formula; space group; case; method; remark; result
C₂TiV₂; Immm; -; DFT-PBEsol; -; volume 10.8 A^3/atom
AgCo₂F₈Ga; Cmmm; -; PBEsol+SOC; not the ground state; "maximum local spin moment 2.638 μB; largest magnitude of the atomic orbital moment μL 0.434 μB"
cubic double perovskite AlO₆Sr₂Ta; -; As_Al defect, 1/4 substitution; DFT-HSE06; -; calculated E_gap (HOMO-LUMO) 2.757 eV
HfMoZnZr (110); F4̄3m; 9.3 Å thick; HSEsol+SOC; -; calculated band gap 0.00 eV
InPdTi (101̄0); P6₃/mmc; 4.0 Å thick; DFT-r2SCAN; -; surface energy per unit area 1.61 J/m2
Nb4MoGe3; C2/c; neutral Ge-on-Mo antisite, 32-atom cell; DFT-r2SCAN; -; "mean outward NN displacement Δr around the defect 0.012 Å; maximum displacement of a host atom from its unrelaxed position 0.060 Å"
Al₂LaPt₃; P6/mmm; Alᵢ⁰ defect, 36-atom supercell, referenced to the pure elements; DFT-r2SCAN; doubtful; E_form 1.81 eV
AgCl₇Rb₂; C2/m; -; DFT-r2SCAN; -; formation energy from the elements -1.14 eV/atom
Ba₂Ga₃PbPt₂; P1; -; DFT (LDA); -; DOS within ~0.4 eV of EF 0.528 states/eV per atom
Ga₂IrLaPt; Cmme; Cu_Pt defect, 1/6 substitution; DFT-PBEsol; -; DOS within ~0.4 eV of EF 0.516 states/eV per atom
PtIn2; Fm-3m; Ta substituting for In, 6.25% Ta; r2SCAN-L; doubtful: the k-mesh, or the interpolation on it, may be too coarse; DOS within ~0.4 eV of EF 0.477 states/eV per atom
YSi2; -; (10-11) film, about 8 Å thick; HISS; -; calculated band gap 0.00 eV